Computed values

r2SCAN+rVV10 run on vacuum-separated HfO2 (100) slab containing 2 cation planes and constructed from the nonpolar orthorhombic structure (space group Pbcn), indexed on a 4.9 × 5.7 × 5.2 Å cell, bare (remark: this method missed its lab check; the film left that phase as it relaxed, and what it became depends on the search) finished: bulk-referenced out-of-plane strain between cation planes 1 and 2 (labeled from the surface, two-face average) = 9.0 %